Computed values

We ran a mean-field microkinetic model on optB88-vdW//rev-vdW-DF2 (worse than guessing on published processes) on thermal ALD of CuAl2 on Al/Cu-terminated θ-CuAl2(101) from Cu(acac)2, then Al(N(CH3)2)3, then H2 (doses: 10 Pa for 2 s then 100 Pa for 10 s then 100 Pa for 10 s, with 5 s purges, acac: acetylacetonate) (remark: this model missed its lab check; growth from the precursor alone may be false; the precursor already loosens a ligand as it lands; the model has no sink for the precursor's carbon, so any that stays limits growth; saturation is unsure, as dense layers rebuild the surface; no growth of CuAl2, with solid C favoured; that may be false, as this functional puts deposition too far uphill) and found that its net Al growth per cycle at 100 °C is 0.00 atoms/nm² and its net Cu growth per cycle at 100 °C is 0.00 atoms/nm².
We ran LAK on r2SCAN geometries on an O atom (bonded to 2 In and 1 Ga at 1.84 to 2.16 Å) in amorphous indium gallium oxide with an atomic In:Ga ratio of 1:2 (pristine structure from quench run 7) (remark: such values missed their lab check; a learned potential made the glass) and found that its ¹⁷O NMR quadrupolar coupling parameter C_Q is 5.35 MHz.
We ran binary-encounter-Bethe (BEB) theory on G0W0 levels//ωB97X-D3(BJ) on gaseous Si(NMe2)2(OMe) (name: bis(dimethylamido)(methoxo)silicon) (remark: not checked against measurements) and found that its total electron ionization cross section at 50 eV is 24.1 Å², its total electron ionization cross section at 70 eV is 25.5 Å², its total electron ionization cross section at 100 eV is 24.8 Å², its total electron ionization cross section at 200 eV is 19.7 Å², its total electron ionization cross section at 500 eV is 11.5 Å² and its total electron ionization cross section at 1000 eV is 6.97 Å².
We ran r2SCAN+rVV10//rev-vdW-DF2 on the formation of SiH3SiH2* and H* from Si2H6* on the Ni/Si-terminated NiSi(111) slab with Cl preadsorbed at an areal density of 6.9 nm⁻² (1.16 nm² surface supercell) (remark: not checked against measurements; the layer rearranges into a higher form than its reference, and a lower one may exist) and found that its reaction energy E_rxn, non-interacting separate adsorbates is -0.41 eV.
We ran rev-vdW-DF2 on F-for-S substitution in suspended single-layer GeS with puckered (phosphorene-like) structure (remark: a lower bound, as the guest's own compounds aren't counted; not checked against measurements) and found that its formation energy at q = 0 under germanium-rich conditions with F2 gas as the fluorine source is -1.67 eV and its formation energy at q = 0 under sulfur-rich conditions with F2 gas as the fluorine source is -1.21 eV.
When cubic scandium trialuminide (Al3Sc) (Pm-3m) (AuCu₃-type structure, shear strain on (001) in [110], with all other stresses allowed to relax) is calculated with r2SCAN meta-GGA, the ΔV/V_0 at shear strain γ = 1.4% is 0.0 %, the ΔV/V_0 at shear strain γ = 3.5% is 0.1 %, the ΔV/V_0 at shear strain γ = 7% is 0.5 %, the ΔV/V_0 at shear strain γ = 10.5% is 1.2 %, the ΔV/V_0 at shear strain γ = 14% is 2.1 % and the ΔV/V_0 at shear strain γ = 17.5% is 3.3 %.
When zinc interstitial at the As-core 90-degree Shockley partial in cubic aluminum arsenide (AlAs) (F-43m) (Burgers vector 1/6⟨112⟩, line along ⟨110⟩, glide plane (111), core structure: glide set, with the double-period reconstruction, one defect per 16.1 Å of line) is calculated with HSE06 on r2SCAN geometries (remark: not checked against measurements), the ground-state charge of the core-segregated defect with E_F at the middle of the band gap is -2 e, the most stable charge state in the bulk with the Fermi level at mid-gap is 2 e and the ε(+2/0) − E_VBM in the bulk is 1.34 eV.
When a copper–silicon defect pair (Cu_Ga–Si_Ga) in gallium arsenide (GaAs) (ground-state configuration in each charge state) is calculated with DD-r2SCAN, the P_min (q = 0), lowest principal value of the elastic dipole tensor P_ij (P > 0 for expansion) is -8.0 eV, the intermediate eigenvalue of the elastic dipole tensor in charge state 0 (positive for lattice expansion) is -2.4 eV and the highest principal component of the elastic dipole tensor, P_max (charge state 0, positive for expansion of the host) is -1.4 eV.
We ran DD-PBE0 on HSE06 geometries on a magnesium–nitrogen defect pair (Mg_In–N_O) in bixbyite indium oxide (Ia-3) (charge +1, spin 1/2, on the In site with 6 O at a mean 2.19 Å, about C1 symmetry, nucleus: In with 5 O at 2.16 to 2.20 Å and 1 N at 2.27 Å, 2.27 Å from the atom with the most spin) (remark: the isotropic part lacks core polarization) and found that its indium-115 isotropic HFC constant is -111 MHz and its axial component of the ¹¹⁵In hyperfine tensor, (A∥ − a_iso)/2 is 3.58 MHz.
We ran r2SCAN+rVV10 on the band of the bend of OH bonded to B and Hf (mixed with the bend of OH bonded to Hf and Si; the lower in wavenumber of 2 such; one mode per cell) at the reacting site after the step B-O-H* + HfCl4 → B-O-HfCl3* + HCl (earlier: BCl3 binds at O-H and loses Cl as HCl, then H2O replaces the grafted group's Cl with OH, releasing HCl (twice)) on hydroxylated α-cristobalite SiO2(101) (single silanols, 4.9 OH/nm²) (1.6 nm² supercell) (remark: not checked against measurements; the product may have lower forms) and found that its infrared intensity per cell for polarization perpendicular to the surface is 26 km/mol.
We ran r2SCAN meta-GGA on a single interstitial Re atom in a-Ta50N32O18 (atom relaxed after insertion at the largest voids, unweighted mean over sites) (remark: not checked against measurements; a learned potential made the glass; the glass settled further at some sites) and found that its formation energy in the Re-rich limit (bulk Re reference) is 1.62 eV.
When an O atom (bonded to 2 Ga and 1 Zn at 1.83 to 2.03 Å) in amorphous gallium zinc oxide with an atomic Ga:Zn ratio of 5:1 (pristine structure from quench run 6) is calculated with r2SCAN with semicore states (remark: such values missed their lab check; a learned potential made the glass), the ¹⁷O NMR quadrupolar coupling parameter C_Q is 4.00 MHz.
We ran rev-vdW-DF2 on monolayer CdCl2 on monolayer GaSe (parallel, AbbA BcA stacking) (anion positions in capital letters, lowest plane first, strained to remove the lattice mismatch) (remark: not checked against measurements) and found that its E_VBM − E_vac (top side) is -5.933 eV and its E_CBM − E_vac (top side) is -4.372 eV.
We ran r2SCAN meta-GGA on an O atom (bonded to 1 In, 2 Ga and 1 Zn; 3.84 Å from the defect) at an O vacancy (charge +2; the missing O was bonded to 1 Ga and 2 Zn; nearest metals Ga at 2.2 Å, Zn at 2.4 Å, Zn at 2.6 Å, Ga at 3.2 Å and Ga at 3.5 Å) in amorphous In-Ga-Zn oxide (In:Ga:Zn = 1:4:1) (remark: such values missed their lab check; a learned potential made the glass; includes a lasting rearrangement of the glass) and found that its ¹⁷O NMR quadrupolar coupling parameter C_Q is 3.02 MHz and its electric-field-gradient (EFG) asymmetry η is 0.63.
We ran DFT (PBEsol) on cubic titanium nitride (TiN) (Fm-3m) (under (111)[1-10] shear, all other stress components relaxed) (remark: the same calculation in r2SCAN missed its lab check; in r2SCAN an instability sets in before the peak) and found that its theoretical shear strength at the first true-stress peak is 36.1 GPa.
We ran HSE06 ΔSCF on an added O atom (bonded to 4 Ga at 2.00 to 2.09 Å; 1.3 Å into the GaN from the interface at the Ga face (0001) of GaN) at an N vacancy with added O (charge +1; 1.3 Å into the GaN from the interface at the Ga face (0001) of GaN) in a stack of SiO2/GaN structure with polar interfaces (remark: atoms' shifts narrowly missed their lab check; one small model of the interface; includes this model's interface dipole) and found that its O 1s core-electron binding energy shift (ΔCEBE), zeroed at the interior average of the amorphous SiO2 film without the defect is 0.67 eV.
We ran r2SCAN+rVV10 on 4-atom tin cluster on an unsupported MoS2 monolayer with one out of 16 upper-layer S atoms missing (best structure from the search, no reaction with the substrate) (remark: this method missed its lab check; each separated part has a vacancy of its own; the flat form isn't level) and found that its E_b/n relative to isolated adatoms (positive = attractive) is -0.50 eV, its ΔE for detaching one adatom to infinite separation on the surface is -0.42 eV and its energy to split into supported clusters of 2 and 2 atoms is -0.66 eV.
When N at the O site near the GaN(0001) interface with Al2O3 on top (1.8 Å into amorphous Al2O3 from interface 2 (N face, (000-1), of GaN), site bonded to 3 Al) is calculated with r2SCAN meta-GGA (remark: one site in one model; includes a wider rearrangement of the stack; the same calculation in HSE06 missed its lab check), the effective correlation energy U (negative for negative-U behavior), charge state +1 is -0.17 eV.
We ran r2SCAN meta-GGA on copper at the tantalum position in ferroelectric lithium tantalate (R3c) (remark: the spin is unsure) and found that its Cu local moment for q = +2 (PAW sphere) is 0.94 Bohr magnetons, its Cu local moment for q = -2 (PAW sphere) is 0.99 Bohr magnetons and its Cu local moment for q = -3 (PAW sphere) is 0.69 Bohr magnetons.
When a-In-Zn-O (In:Zn = 1:3) containing an O_i defect (site whose q = 0 relaxed structure is a peroxide, cation distances 1.98 Å (Zn) and 2.00 Å (Zn) for one O, 1.99 Å (Zn) and 2.14 Å (In) for the other) is calculated with DD-PBE0 (remark: a learned potential made the glass; not checked against measurements, and a related check on crystals missed; one site in one model; includes a lasting rearrangement of the glass), the (2-/0) charge transition level below the CBM is 0.86 eV and the (2-/0) charge transition level above the VBM is 1.99 eV.
When Si on Ga's site at the P core of the Lomer edge dislocation in GaP (F-43m) (Burgers vector 1/2⟨110⟩, line along ⟨110⟩, glide plane (001), core structure: 5/7 ring, one defect per 15.4 Å of line) is calculated with dielectric-dependent r2SCAN hybrid on r2SCAN geometries (remark: the same calculation in r2SCAN missed its lab check in Si; includes the potential of a charged line, which depends on the cell; the crystal between the cell's cores is strongly sheared), the E_b to the dislocation (q = +1, E_b > 0 attractive) is 0.28 eV.
We ran G0W0@ωB97X-D3(BJ)//ωB97X-D3(BJ) on gaseous Cu(dmae)2 (name: bis(2-dimethylaminoethoxo)copper) (remark: not checked against measurements) and found that its binding energy of occupied level 43, counted from the highest, with levels of like energy grouped is 20.7 eV, its binding energy of occupied level 44, counted from the highest, with levels of like energy grouped is 23.2 eV, its binding energy of occupied level 45, counted from the highest, with levels of like energy grouped is 23.4 eV, its binding energy of occupied level 46, counted from the highest, with levels of like energy grouped is 28.3 eV and its binding energy of occupied level 47, counted from the highest, with levels of like energy grouped is 29.2 eV.
When ruthenium at the indium position in indium phosphide (InP) (spin magnetic moments of 1 and 2 μB in charge states 0 and -1, respectively) is calculated with HSE06 hybrid DFT, the mass-weighted lattice relaxation ΔQ between the 0 and -1 charge states is 2.67 amu^½ Å and the max. atomic displacement, 0/-1 is 0.12 Å.
We ran r2SCAN meta-GGA on an extra W atom in amorphous LaAlO3 (charge +5, mean over cells' lowest sites) (remark: a learned potential made the glass) and found that its Bader effective charge of W, positive for electron loss is 2.74 e and its net spin moment is 1 Bohr magnetons.
We ran optB88-vdW//rev-vdW-DF2 on the reaction CCHCHCC* → CHCHC* + C2* on Al/Cu-terminated η2-CuAl(001) (axes b < c < a) (remark: the same calculation in rev-vdW-DF2 missed its lab check) and found that its forward activation barrier from the adsorbed reactant is 1.76 eV.
When a C atom (bonded to 3 H and C; 1.8 Å above the adsorbate-free surface's top heavy atom) of intact adsorbed Ti(OiPr)4 on pristine β-Si3N4(0001) (θ = 0.67 nm⁻²) is calculated with PBEsol ΔSCF on r2SCAN+rVV10 geometries (remark: its lab check passed, but had no case like this; the surface is metastable, as it has a lower form), the C 1s binding energy (referenced to the vacuum level of the adsorbate-free surface, calibrated to one measured line) is 290.72 eV.
We ran DD-r2SCAN on a bismuth–carbon defect pair (Bi_Ge–C_Ge) in germanium (Ge) (spin magnetic moments of 1 and 0 μB in charge states 0 and -1, respectively) (remark: from an extrapolated curve; such barriers missed their lab check, and real ones can be far lower) and found that its E_b,n (classical, CC diagram, q = 0 before capture) is 0.00 eV, its ΔE_b for e⁻ capture (Marcus), initial charge state 0 is 0.00 eV, its classical barrier for hole capture at charge state -1 (configuration-coordinate diagram) is 0.38 eV and its hole capture barrier from Marcus theory (initial charge state -1) is 0.64 eV.
We ran r2SCAN+rVV10 on polar orthorhombic (Pca21) HfO2 with Y on 6.25% of the cation sites and compensating vacancies on 1.56% of the O sites (clamped to the polar phase's (111) plane at -3% biaxial strain, in its own lowest orientation, one quasi-random Hf30Y2O63 cell) (remark: not checked against measurements) and found that its shortest pseudocubic lattice parameter is 5.006 Å, its second-longest pseudocubic lattice parameter is 5.041 Å and its longest pseudocubic lattice parameter is 5.175 Å.
When gaseous Mo(dmae)2 (name: bis(2-dimethylaminoethoxo)molybdenum) is calculated with binary-encounter-Bethe (BEB) theory on G0W0 levels//ωB97X-D3(BJ) (remark: not checked against measurements; a ground state's spin is unsure), the total electron ionization cross section at 8 eV is 0.960 Å², the total electron ionization cross section at 10 eV is 2.55 Å², the total electron ionization cross section at 12 eV is 4.69 Å², the total electron ionization cross section at 15 eV is 8.74 Å², the total electron ionization cross section at 20 eV is 17.0 Å² and the total electron ionization cross section at 30 eV is 28.9 Å².
When an ordered monolayer of the alcohol C18H38O (R-OH → RO* + H*, R = octadecyl, H* on a surface anion) on bare AlN(10-10) is calculated with rev-vdW-DF2 (remark: this kind of calculation missed its lab check), the surface coverage that minimizes the energy per molecule (out of 2.59, 3.24 and 4.32) is 4.32 molecules/nm².
When Ti migration by the vacancy mechanism in RuSi (Pm-3m) (on Ru's site, paired with a vacancy of Ru, rich limits set by the pure elements or spontaneous vacancies, ignoring other compounds) is calculated with optB86b-vdW on r2SCAN geometries (remark: the same calculation in r2SCAN missed its lab check; an upper bound; sensitive to the numerical settings; diffusion in real samples may be far faster), the E_a for diffusion, equilibrium c_v, Ru-rich is 4.63 eV and the E_a for diffusion, equilibrium c_v, Si-rich is 4.02 eV.
We ran r2SCAN on HSE06 geometries on a carbon–lutetium defect pair (C_O–Lu_Hf) in monoclinic hafnium oxide (P2_1/c) (charge +2, spin 1/2, on the O site with 3 Hf at a mean 2.08 Å, about C1 symmetry, nucleus: O with 4 Hf at 2.12 to 2.28 Å, 2.56 Å from the atom with the most spin) (remark: in a test radical the isotropic part was over 25% off the all-electron value) and found that its isotropic ¹⁷O hyperfine constant A_iso is -11.3 MHz and its axial component of the ¹⁷O hyperfine tensor, (A∥ − A_iso)/2 is -2.91 MHz.